DFT results

[r2SCAN] tetragonal HfTiNiRh₅ (space group P4/mmm), element: Ni: average Ni 2p3/2 screening shift = -0.47 eV
[r2SCAN] tetragonal LaNi₂ (space group I4₁/amd), element: Ni: average Ni 2p3/2 screening shift = -0.25 eV